Calculated properties

ZrSc8 [Fmm2, #42]
functional: r²SCAN
closest Sc–Sc contact distance: 3.16 Å
NN Sc–Zr separation: 3.18 Å

(C4H4N2)(C6H2O4Cl2) [P-1, #2]
functional: r2SCAN+rVV10
NN H–O separation: 1.03 Å
NN C–H separation: 1.08 Å
NN C–O separation: 1.23 Å
NN C–N separation: 1.33 Å
closest C–C contact distance: 1.36 Å
NN C–Cl separation: 1.72 Å